First-principles data

With LDA, we obtain for BaSnSi3O9 (P-6c2) a magnetic moment of 0.00 μB per atom.

Calculations on the (001) surface of Ba(O2)2 (C2/c) with r2SCAN yield a surface energy of 0.28 J/m².